First-principles data

HISS gives AlGa5N6 (Cmmm) (+2% biaxial strain in the (001) plane, other dimensions held) a theoretical E_gap of 2.4 eV.

HSE06 gives LuAcS3 (Cmcm) a theoretical E_gap of 1.8 eV.

HISS+SOC gives In2Ag2MgSr (P-3m1) (+1.5% shear strain between [1-100] and [0001]) a theoretical E_gap of 0.0 eV.

r2SCAN gives SnHg2GeAsP3 (P1) a theoretical E_gap of 0.0 eV.

v2-sregTM gives Ge5C3 (Cm) (+2% biaxial strain in the (001) plane) a theoretical E_gap of 0.0 eV.

PBEsol gives CsCu2VS4 (Ama2) a theoretical E_gap of 1.2 eV.

LDA predicts that BSe (Fm-3m) has a theoretical E_gap of 0.0 eV.

HISS+SOC predicts that AgRu5MoW (Amm2) has a theoretical E_gap of 0.0 eV.

BEEF-vdW gives Au3Pt (P4/mmm) a theoretical E_gap of 0.0 eV.

rMS-RPBEl gives Li2CsSb (Pmmn) (remark: doubtful: the cell isn't fully relaxed) a theoretical E_gap of 1.2 eV.

HSE06 gives half-Heusler GaPtTa (+1% uniaxial strain along [110]) a theoretical E_gap of 1.6 eV.

HISS gives Au2ZnSiS4 (Pmn21) a theoretical E_gap of 2.9 eV.

B3LYP predicts that Ga4NP2As (Pmm2) has a theoretical E_gap of 1.4 eV.

r2SCAN predicts that Sc3Rb2KTe6 (Cm) has a theoretical E_gap of 1.2 eV.

HSE06 gives Hg2Mg2SeTe3 (P3m1) (on the lattice of Cd2Hg2SeTe3) a theoretical E_gap of 0.5 eV.

LDA predicts that CoPt2Al4 (R-3m) has a theoretical E_gap of 0.0 eV.

BEEF-vdW gives CoNiTa4 (I422) (+1.5% uniaxial strain along [001], other dimensions held) a theoretical E_gap of 0.0 eV.

optB88-vdW predicts that Cu3ZnGa2 (P4/mmm) has a theoretical E_gap of 0.0 eV.

HSE06 predicts that Ni5SbTe2 (I4/mmm) (at 2 GPa) has a theoretical E_gap of 0.0 eV.

HISS+SOC gives AuZnGaSe3 (Cm) a theoretical E_gap of 0.8 eV.

MS2 gives PtNiTi2Ge2 (P-4m2) a theoretical E_gap of 0.3 eV.

HSE06 gives ZnW2Si3 (P4mm) a theoretical E_gap of 0.0 eV.

HISS predicts that InAgAuCu (I-4m2) (on the lattice of PdAuAgIn) has a theoretical E_gap of 0.0 eV.

r2SCAN predicts that BiCs2SbN2 (Cm) has a theoretical E_gap of 0.0 eV.